First-principles data

Within LDA, hexagonal PtGe [P6<sub>3</sub>/mmc] is found to have a density of states within about 0.2 eV of the Fermi energy of 0.427 states/eV per atom, a Fermi velocity averaged over the Fermi surface of 7.958 10⁵ m/s and an E − E(Pnma) of 50.01 meV/atom.
monoclinic ScGaO<sub>3</sub> [C2/m] was studied in PBEsol, where its theoretical density equals 4.917 g/cm3, its mean NN distance equals 1.952 angstrom, its cell parameter a equals 11.06 angstrom, its b equals 3.072 angstrom, its cell length c equals 6.696 angstrom and its ∠(a, c) of the conventional cell equals 105.1 deg.
trigonal PtCoPd [P3m1] was studied in PBE, where its volume per atom equals 14 Å3/atom.
rhombohedral AuAgAl [R3m] (under +1.2% shear between [0001] and [11-20]) was studied in PBE, where its density of states within about 0.2 eV of the Fermi energy equals 0.268 states/eV per atom, its Fermi velocity averaged over the Fermi surface equals 10.52 10⁵ m/s, its strain energy equals 0.252 meV/atom and its τ equals 0.409 GPa.
An isolated sheet of ZrSeTe (ε<sub>yy</sub> = +2%, other strain components zero, y in-plane and ⊥ shortest lattice vector) was studied in r2SCAN, where its workfunction equals 4.9 eV.
trigonal Ga<sub>6</sub>AsN<sub>5</sub> [P31m] ((0001) biaxial strain, ε = +1.2%) was studied in PBEsol, where its strain energy equals 3.723 meV/atom and its mean biaxial stress (tension positive) equals 3.890 GPa.
cubic K<sub>2</sub>TaSbO<sub>6</sub> [Fm-3m] was studied in PBE (remark: without LO-TO splitting), where its maximum zone-center phonon frequency (no LO-TO splitting) equals 838 1/cm.
orthorhombic MgCd<sub>2</sub>Zn<sub>3</sub>O<sub>6</sub> [C222] ((010) biaxial strain, ε = -1%) was studied in PBE, where its m<sub>e</sub>* equals 0.12 m₀.